compound	space group	method	lowest ω_opt(Γ) (< 0 if imaginary) [cm^-1]
tetragonal SrIr4Ga2Ge4	I-42m	GGA-PBEsol	72.11
orthorhombic AuCu2Zn	Pmmm	PET-OMat-S (machine-learned potential)	84.36